Computed values

According to PBEsol, epsilon-Cu₃Sn (Pmmn, No. 59) (-3.6% isotropic strain within the (010) plane) has a near-Fermi-level density of states (DOS, window half-width ≈ 0.2 eV) of 0.242 states/eV per atom and a mean in-plane stress (negative in compression) of -6.390 GPa.